First-principles data

Nb8MoC9 (space group P-31m) was studied in r2SCAN, where its K0 equals 315 GPa.
ScIn2S4 (space group P1) was studied in r2SCAN+rVV10, where its K0 equals 46 GPa.
Pd6Zn7 (space group Immm) was studied in r2SCAN, where its K0 equals 155 GPa.
Zr6MoCl12 (space group R-3) was studied in r2SCAN, where its K0 equals 21 GPa.